The (010) surface plane of orthorhombic In$_{3}$Al$_{2}$N$_{2}$P$_{3}$ (#44) (5.8 Å thick film) was studied in hybrid DFT (HSE06), where its theoretical direct gap E$_{g}$,dir equals 0.915 eV.